DFT results

r²SCAN ΔSCF on HSE06 geometries gives the mean line of the regular Si atoms inside the amorphous SiO2 in a stack of SiO2 on Si(001) (model 3) (remark: one small model of the interface; the frozen core made Si's shifts 12% too large in test molecules; includes this model's interface dipole) a core-level Si 2p binding-energy shift (relative to the mean line inside the Si) of 4.29 eV.